InAsO3 (Pnma) was studied in r²SCAN shifted to the HSE06 gap, where its static index of refraction (electronic only) equals 2.12, its high-frequency dielectric constant equals 4.49, its refractive index n (λ = 589 nm) equals 2.18, its long-wavelength birefringence equals 0.057, its birefringence Δn at 589 nm equals 0.053 and its Abbe number (ν_d) equals 23. Within r²SCAN+rVV10 shifted to the HSE06 gap, the potassium cerium silver selenide K2CeAg2Se4 (C2/m) is found to have a static index of refraction (electronic only) of 2.57, a high-frequency dielectric constant of 6.59, a refractive index n (λ = 589 nm) of 2.91, a long-wavelength birefringence of 0.314, a birefringence Δn at 589 nm of 0.550 and a direct optical absorption onset E_onset at 1 μm⁻¹ of 1.43 eV. HgS2O7 (P21/c) was studied in HSE06, where its calculated smallest direct band-gap energy E_g,dir equals 4.70 eV, its calculated E_gap with SO coupling equals 4.58 eV and its calculated smallest same-k valence-to-conduction gap with SOC equals 4.67 eV. Within r2SCAN, the barium palladium oxide Ba12Pd5O2 (C2/m) is found to have a cell volume per atom of 36.6 A^3/atom. the lanthanum gold nitride LaAuN (I4/mmm) was studied in r2SCAN, where its elastic constant C11 equals 139 GPa, its elastic constant C12 equals 47.6 GPa, its elastic constant C13 equals 59.2 GPa, its elastic constant C33 equals 248 GPa, its elastic constant C44 equals 1.8 GPa and its elastic constant C66 equals 42.3 GPa. Within r2SCAN, RbIrCdIn2 intermetallic (P4/mmm) is found to have a L* (CIELAB colour) of 71, an a* of 0.00, a colour coordinate b* of -3 and a CIE 1976 a,b chroma of 3. Within r2SCAN, La4PtIn (F-43m) is found to have a density of states at the Fermi level of 0.96 per eV per atom. Tl3Mn2Br3Cl4 (Immm) was studied in r²SCAN+U+rVV10, where its net magnetic moment μ equals 0.00 Bohr magnetons per atom.